We ran r2SCAN on r2SCAN+rVV10 geometries on a free-standing (101) film of 6 cation layers cut from tetragonal (P42/nmc) HfO2 (indexed on a 3.6 × 3.6 × 5.2 Å cell, bare, doped with 2 Sm for Hf and 1 O vacancy per 45 Å² cell, dopants in the outermost cation layer) (remark: the same calculation in r2SCAN+rVV10 missed its lab check; the doped film is only metastable; the doped film is only metastable with the dopants in the middle) and found that its segregation energy from the film's middle (negative if favorable) is -0.894 eV per Sm.